{"formula": "rhombohedral InAlO3", "sg": "R3m", "case": "under biaxial strain of -2.4% in the (0001) plane", "xc": "DFT (PBE)", "calculated band gap [eV]": 2.31}
{"formula": "tetragonal HfZrN2", "sg": "P4/mmm", "case": "in the unit cell of HfZrC2", "xc": "DFT (PBEsol)", "density of states within about 0.2 eV of the Fermi level [states/eV per atom]": 0.337, "mean Fermi velocity [10⁵ m/s]": 9.454, "Drude plasma energy (mean over directions) [eV]": 8.598, "Drude plasma energy (in the basal plane) [eV]": 8.596, "Drude plasma energy (along c) [eV]": 8.600, "resistivity times mean free path, ρλ (mean over directions) [10⁻¹⁶ Ω m²]": 6.818}